First-principles data

Q: What does r²SCAN give for an O atom (bonded to 1 In, 1 Ga and 1 Zn; 3.62 Å from the defect) at an O vacancy holding two H (charge 0; as two H on metals; the missing O was bonded to 2 In, 1 Ga and 1 Zn; nearest metals Ga at 1.7 Å, Zn at 2.1 Å, In at 2.5 Å, In at 2.8 Å and Ga at 2.9 Å) in InGaZnO₄ in a low-density amorphous state at 5.53 g/cm³ (remark: not checked against measurements; a learned potential made the glass; with the core hole its sign may differ)?
A: The initial-state O 1s binding-energy shift (relative to its element's mean in the defect-free film) is -0.26 eV and the initial-state O 1s binding-energy shift (relative to the same atom without the defect) is -0.07 eV.